Computed values

## Si₃H₈(a) + Br(a) → SiH₃SiH₂SiH₂(a) + HBr(a) on NbSi₂(101̄2) (Si-terminated)
RPBE//rev-vdW-DF2 results
remark: not checked against measurements
energy change of the surface reaction, each species adsorbed on its own: 0.71 eV